First-principles data

| Formula | Symmetry | Case | Functional | Remark | Result |
|---|---|---|---|---|---|
| Cs₂CaMgBi₂ | P4̄m2, #115 | - | GGA-PBEsol | - | lowest optical phonon at the zone centre (negative if imaginary) 44.18 cm⁻¹ |
| CsNa₂BN₂ | I4/mmm, #139 | - | GGA-PBEsol | - | lowest optical phonon at the zone centre (negative if imaginary) 88.11 cm⁻¹; mean electronic relative permittivity 3.761; long-wavelength refractive index (mean over directions) 1.939; birefringence (extraordinary less ordinary index) 0.081 |
| BaZrS₃ (barium zirconium sulfide) | Cmmm, #65 | - | r²SCAN | - | lowest optical phonon at the zone centre (negative if imaginary) 48.69 cm⁻¹ |
| TaPt2SSe5 | P3m1 | -1.6% biaxial strain in the (0001) plane | rVV10 | - | lowest optical phonon at the zone centre (negative if imaginary) 19.37 cm⁻¹ |
| VWN₂ | Pmm2, #25 | - | LDA | - | lowest optical phonon at the zone centre (negative if imaginary) 221.3 cm⁻¹ |
| Al₂S₃ (aluminum sulfide) | I4₁md, #109 | - | r²SCAN | - | lowest optical phonon at the zone centre (negative if imaginary) 92.65 cm⁻¹; lattice thermal conductivity along the c axis at 300 K 7.649 W/(m K) |
| Ca2AlF8 | C2/m | +3% shear strain between [100] and [010] | r²SCAN | - | lowest optical phonon at the zone centre (negative if imaginary) 100.3 cm⁻¹ |
| ZrGeO₄ (zirconium germanate) | Cmmm, #65 | - | vdW-DF-cx | - | lowest optical phonon at the zone centre (negative if imaginary) 91.92 cm⁻¹ |
| LaPdMnGe₂ | I4̄m2, #119 | - | GGA-PBEsol | - | lowest optical phonon at the zone centre (negative if imaginary) 75.21 cm⁻¹ |
| BaCdO2 | P3121 | - | PBEsol0+SOC | - | lowest optical phonon at the zone centre (negative if imaginary) 25.01 cm⁻¹ |
| BaSc2S2Se2 | Cccm | - | GGA-PBEsol | - | lowest optical phonon at the zone centre (negative if imaginary) -37.03 cm⁻¹; mean electronic relative permittivity 5.700; long-wavelength refractive index (mean over directions) 2.387 |
| Ru₅Si | Cmmm, #65 | - | GGA-PBEsol | - | lowest optical phonon at the zone centre (negative if imaginary) 71.80 cm⁻¹ |
| Au3AgZn4 | R-3m | +2.25% shear strain between [0001] and [11-20] | GGA-PBEsol | - | lowest optical phonon at the zone centre (negative if imaginary) 43.04 cm⁻¹ |
| ZrGeSb | P4/nmm, #129 | +2% [001] uniaxial strain | r²SCAN | - | lowest optical phonon at the zone centre (negative if imaginary) 96.19 cm⁻¹ |
| Cs₃K₂AuSb₂ | R3̄m, #166 | +1.2% isotropic strain within the (0001) plane | GGA-PBEsol | - | lowest optical phonon at the zone centre (negative if imaginary) 32.68 cm⁻¹; mean electronic relative permittivity 7.404; long-wavelength refractive index (mean over directions) 2.721 |
| ordered In₀.₂₅Al₀.₇₅P₀.₅Sb₀.₅ | Cm, #8 | -1% isotropic strain within the (001) plane | GGA-PBEsol | - | lowest optical phonon at the zone centre (negative if imaginary) 46.65 cm⁻¹ |
| Hf₃SnSe₆Te₂ | P2/m, #10 | - | rVV10 | - | lowest optical phonon at the zone centre (negative if imaginary) 16.26 cm⁻¹ |
| β-gold monoselenide | C2/m, #12 | uniaxial strain ∥ [001]: +1.5%, transverse dimensions constant | r2SCAN+D3(BJ) | - | lowest optical phonon at the zone centre (negative if imaginary) 53.10 cm⁻¹ |
| TiZnGe | P6̄m2, #187 | - | SevenNet-l3i5 (machine-learned potential) | - | lowest optical phonon at the zone centre (negative if imaginary) 94.20 cm⁻¹ |
| NbSbP₂O₁₀ | P4mm, #99 | -0.8% isotropic strain within the (001) plane | r²SCAN | - | lowest optical phonon at the zone centre (negative if imaginary) -105.8 cm⁻¹; mean electronic relative permittivity 3.667; long-wavelength refractive index (mean over directions) 1.915; birefringence (extraordinary less ordinary index) 0.018 |
| antiperovskite Ca₃NSb | - | P = 1.5 GPa | GGA-PBEsol | - | lowest optical phonon at the zone centre (negative if imaginary) 112.8 cm⁻¹; mean lattice thermal conductivity at 300 K 7.072 W/(m K); mean lattice thermal conductivity at 300 K with a single isotope of each element 7.212 W/(m K) |
| Sr₂RuTlO₆ | Fm3̄m, #225 | - | GGA-PBEsol | not the ground state | lowest optical phonon at the zone centre (negative if imaginary) -214.3 cm⁻¹ |
| HgZn3Te4 | Amm2 | - | HSE | - | lowest optical phonon at the zone centre (negative if imaginary) 26.36 cm⁻¹ |
| Sc₂Ni₂Sn | Cmmm, #65 | - | HSE | - | lowest optical phonon at the zone centre (negative if imaginary) 100.8 cm⁻¹ |